Li2TaNbS6 (space group R3) / PET-OMat-S (machine-learned potential) / energy of formation -0.94 eV/atom
MoN (space group P63/mmc), Sb_Mo (site 2 of 2), Sb doping level: 6.25% / DFT (PBE) / lattice constant a 2.876 Å / lattice constant c 11.60 Å / mean distance from the doped site to its 6 nearest neighbours 2.400 Å / change in volume per atom 2.815 %
Zr5Al2C3 (space group C2/m) / DFT (PBE) / density of states within about 0.4 eV of the Fermi level 0.340 states/eV per atom
orthorhombic GeS (space group Pnma), sheet, 2 layers / rev-vdW-DF2 / mean distance to the nearest neighbour 2.434 Å / height between the outermost atoms 7.907 Å / mean spacing of the layers 5.294 Å
Ta6InPb (space group Pm-3), V_Pb^0, periodic cell with 32 atoms / DFT (PBE) / density of states within about 0.4 eV of the Fermi level 1.158 states/eV per atom
Si2CGe (space group R3m), (11-20) surface, 3.5 Å film / DFT (PBEsol) / surface energy 0.89 J/m2
BiSb3Se6, Sn_Sb (site 1 of 3) in a sheet, 1 out of 6 / DFT (LDA) (remark: doubtful: the moment doesn't fit the electron count, so bands are partly filled on this k-mesh) / net spin moment of the cell 0.532 μB / largest spin moment on one atom 0.090 μB
In2GaSbAs2 (space group P3m1), Ge_As (next to 3 Ga and 1 In), 1 out of 8 / DFT (PBEsol) / density of states within about 0.4 eV of the Fermi level 0.131 states/eV per atom